Task: estimate the DFT-PBEsol result for rhombohedral ordered Sc₀.₈In₀.₂N (space group No. 166).
Answer: harmonic mean of the directional hole effective masses 0.382 m0